DFT results

According to DFT (PBEsol), Cs2GeBr6 (space group Fm-3m) has an average volume per atom of 33.6 Å3/atom. At the r2SCAN meta-GGA level, tetragonal Sc2Ge (001) (space group P4/nmm, #129) (14.8 Å thin film) shows a mean nearest-neighbour distance of 2.866 angstrom, a film thickness measured between the outermost atomic centers of 12.53 angstrom and a shortest nearest-neighbor distance of 2.805 angstrom. According to HSE06 hybrid DFT, monoclinic Ba4CrCuF12 (space group C2/m, #12) has a formation energy from the elements of -3.53 eV per atom. According to TM, a (100) film of PdAg4Sn (about 9 Å thick (on the ordered crystal's own axes), with Ni for the outermost Ag) has a calculated energy band gap of 0.00 eV. At the OFR2 level, orthorhombic BaGa2Ge2 (space group Cmcm, #63) shows a near-Fermi-level density of states (DOS, window half-width ≈ 0.4 eV) of 0.167 states/eV per atom. At the DFT (PBEsol) level, hexagonal PdNiGe (space group P-62m, #189) (remark: without LO-TO splitting) shows a top zone-centre optical mode of 286 cm-1. According to BEEF-vdW, the neutral Pd vacancy (site 2 of 4) in tetragonal Mg2HfPd9 (space group P4/mmm, #123) (simulation box of 48 atoms) has a near-Fermi-level density of states (DOS, window half-width ≈ 0.4 eV) of 0.739 states/eV per atom. At the DFT (PBEsol) level, the neutral Sc vacancy (5-fold site) in orthorhombic Sc5Fe2Cu (space group Fmmm, #69) (32-atom cell, μ_i = μ_i(pure element)) (remark: doubtful: the cells may be in different spin or electronic states, so their differences needn't come from the stated change) shows a formation energy E_f of 2.20 eV. According to DFT (PBEsol), monoclinic Ag2Al2S3Te (space group C2, #5) has a mean clamped-ion dielectric constant of 6.937 and a directionally averaged long-wavelength refractive index of 2.634. According to GAM, the (110) surface of TiMnFeAl (space group F-43m) (4.1 Å film) (remark: doubtful) has a work function φ of 4.05 eV. According to DFT (PBEsol), Lu substituting for Y in MgYAg6 (space group C2/m) (1 in 4) has an energy of substitution of -0.01 eV. At the r2SCAN+D3(BJ)-ATM level, CeMo2CSi2 (space group P4/mmm) shows a near-Fermi-level density of states (DOS, window half-width ≈ 0.4 eV) of 1.136 states/eV per atom. At the PBEsol+DMFT level, hexagonal ScPdP (space group P-62m, #189) shows a largest screened d-shell local moment in the paramagnetic phase of 0.014 Bohr magnetons, a largest instantaneous d-electron local moment of 0.744 Bohr magnetons and a QP mass enhancement of 1.005. At the DFT (PBEsol) level, rhombohedral Mg4Rh2PtAu (10-10) (space group R-3m, #166) (6.4 Å thin film) shows a work function φ of 4.12 eV. At the mBEEF level, monoclinic YMoN3 (110) (space group P2_1/m, #11) (11.9 Å thin film) (remark: doubtful: it includes the strain energy of another functional's geometry) shows a surface energy of 0.84 J/m². At the HSE12s level, Y2V2O7 (space group Fd-3m) shows a highest spin magnetic moment among all atomic sites of 0.901 Bohr magnetons.